{"formula": "tetragonal BaTiO3", "case": "+1% uniaxial strain parallel to [001]", "xc": "PBE", "elastic strain energy [meV atom⁻¹]": 0.132, "σ_uniaxial (tensile > 0) [GPa]": 0.542}
{"formula": "P2 Sr1 Zn2", "sg": "No. 164", "case": "applied [11-20]–[0001] shear of +3%", "xc": "PET-MAD-S 1.6 (machine-learned potential)", "elastic strain energy [meV atom⁻¹]": 2.363, "τ_shear [GPa]": 1.194}